Computed values

1. SiO2/4H-SiC(11-20) interface with one nearby C atom replaced by Si, site coordinated to 4 Si in the 4H-SiC layer, at a distance of 2.0 Å from interface 2: r2SCAN (remark: one site in one model; a metastable level in HSE06; includes a wider rearrangement of the stack; not converged with the cell's size; its depth differs with its charge; the same calculation in HSE06 missed its lab check) transition level above valence band of 4H-SiC (+2/+1) 1.01 eV